First-principles data

crystal & case & functional & remark & result \\
\hline
tetragonal (P42/nmc) ZrO2 with Mg on 3.12% of the cation sites and compensating vacancies on 1.56% of the O sites & clamped to the polar phase's (111) plane at -1% biaxial strain, in its own lowest orientation, one quasi-random Zr31MgO63 cell & r²SCAN+rVV10 & - & mean Bader charge of Mg 1.77 e; mean Bader charge of Zr 2.69 e; mean Bader charge of O -1.35 e \\
amorphous HfO2 with 6.7 OH/nm² & reaction MoO2Cl2 → MoO2Cl* + Cl* at a full inhibitor layer of butylphosphonic acid (bound by BuPO3H2 + OH* → PC4H10O3* + H2O; 3.3 per nm²), cell footprint 1.19 nm², gas pressure set to 10 Pa & transition-state theory on HSE06-D3(BJ)//r²SCAN+rVV10 & not checked against measurements; an unconfirmed saddle; one patch of a glass that a learned potential made; the product can fall back, so it assumes a further step that takes 1 s; with estimated vibrations & log10 of the net rate per site in s⁻¹, ignoring competing reactions (250 °C) -4.7; log10 of the net rate per site in s⁻¹, ignoring competing reactions (400 °C) -6.7; log10 of the net rate per site in s⁻¹, ignoring competing reactions (550 °C) -8.0 \\